Computed values

[MACE-MPA-0 (machine-learned potential)] tetragonal ordered ScAs₀.₃₇₅P₀.₁₂₅Sb₀.₅ [No. 139]: Hill-averaged shear modulus G_H = 45.81 GPa, Hill-averaged Young's modulus = 113.5 GPa, highest Γ-point phonon frequency of the simulation cell = 277.5 cm^-1, alloy formation enthalpy from the P4/mmm parent compounds Sc₂AsSb and Sc₂PSb = -1.640 meV atom⁻¹, Poisson's ratio (Hill) = 0.239, longitudinal sound velocity v_l (polycrystalline) = 5.182 km s⁻¹
[PBEsol] fergusonite LuNbO4 [C2/c], Gd substituting for Lu, 1 in 4: energy of substitution = 0.0 eV
[r2SCAN] Ge₂SnF₈, point defect V_{F}× (site 1 of 3) in a sheet, cell size N_atoms = 33 (remark: doubtful): conduction band minimum below the vacuum level = 5.0 eV
[PBEsol+D3(BJ)] hexagonal SnAs [No. 194], (101̄0) facet, t_film = 3.4 Å (remark: doubtful): electron work function = 4.5 eV
[r2SCAN] monoclinic GaNbO₄ [No. 12], point defect Al_{Ga}, 1/6 substitution: cell length a = 12.42 angstrom, length of lattice vector b = 3.792 angstrom, c = 6.600 angstrom, average nearest-neighbor distance at the 6-coordinate dopant site = 1.921 angstrom, volume change per atom = -0.933 %
[r2SCAN] tetragonal ordered Fe₃Ga₀.₅Al₀.₅ [No. 123], point defect Pb_{Al}, 1/4 substitution: energy of substitution = 2.5 eV
[rVV10] monoclinic ZrTi₂SnSe₈ [No. 12] (remark: without LO-TO splitting): maximum zone-center phonon frequency (no LO-TO splitting) = 255 cm^-1
[PET-OMat-S+D3(BJ) (machine-learned potential)] monoclinic In₂Ga₄Te₃SSe₂ [No. 8]: bulk modulus K = 23 GPa
[HSE06] CsC2N5 [C2/c], (001) surface, 6.0 Å film: ionization potential (IP) = 7.4 eV
[HISS] orthorhombic Au₃In₄Sb₂ [No. 71], (100) facet, t_film = 9.3 Å (remark: doubtful): electron work function = 4.3 eV
[PET-OMAD-S (machine-learned potential)] monoclinic ordered In₀.₂₅Al₀.₇₅As₀.₂₅Sb₀.₇₅ [No. 8]: atomic volume = 29 A^3/atom
[HSE06] trigonal CaCu₂S₂ [No. 164], (112̄0) facet, t_film = 3.8 Å: calculated E_gap = 2.4 eV
[GAM] monoclinic In₆P₃AsSb₂ [No. 6], point defect V_{P}× (site 3 of 3), cell size N_atoms = 24: calculated energy of the lowest unoccupied state relative to the highest occupied state = 0.000 eV
[HSE12s] tetragonal Pt₂Pd₃Cu [No. 123], (101) facet, t_film = 10.7 Å: density of electronic states g(E) within roughly 0.2 eV on either side of the Fermi level = 0.672 states/eV per atom
[PET-OMat-S (machine-learned potential)] orthorhombic FeIr₃Zn₂ [No. 65]: atomic volume = 14 A^3/atom
[SCAN+rVV10] orthorhombic Ag₅Cu₄ [No. 42], (010) facet, t_film = 11.8 Å (remark: doubtful: it includes the strain energy of another functional's geometry): surface energy per unit area = 1.3 J/m2
[TPSS] orthorhombic ordered MgS₀.₅Se₀.₅ [No. 59], (100) facet, t_film = 7.5 Å: conduction band minimum below the vacuum level = 3.3 eV
[PBEsol] orthorhombic Pd₈Zn₂As [No. 71]: density of electronic states g(E) within roughly 0.4 eV on either side of the Fermi level = 0.479 states/eV per atom
[PBEsol] K2TlBr3 [Immm], (001) surface, 7.0 Å film: surface energy per unit area = 0.2 J/m2
[PBEsol] TaW2CrN4 [P1]: cell length a = 2.848 angstrom, length of lattice vector b = 4.968 angstrom, c = 6.267 angstrom
[r2SCAN] BaPt2As2 [I4/mmm], (100) surface, 4.5 Å film: mean NN distance = 2.653 angstrom, geometric slab thickness excluding atomic radii = 2.663 angstrom, minimum nearest-neighbour distance = 2.478 angstrom
[PBEsol] rhombohedral MoNi₂Si₃ [No. 160]: density of electronic states g(E) within roughly 0.2 eV on either side of the Fermi level = 0.466 states/eV per atom, Hill-averaged shear modulus G_H = 75.89 GPa, Hill-averaged Young's modulus = 200.1 GPa, elastic stiffness constant C11 = 269.8 GPa, elastic stiffness constant C12 = 126.1 GPa, elastic stiffness constant C13 = 143.8 GPa
[r2SCAN] rhombohedral Ca₄IrO₆ [No. 167], point defect Y_{Ca} (8-fold site), 1/16 substitution: energy of substitution = -2.1 eV
[LDA] tetragonal PtAu₃ [No. 139], (100) facet, t_film = 6.2 Å: electron work function = 5.7 eV